crystal, space group, case, functional, remark, vacuum work function [eV]
trigonal PdSeS, No. 156, "two-dimensional structure, 2 layers", r²SCAN-L, doubtful, 4.8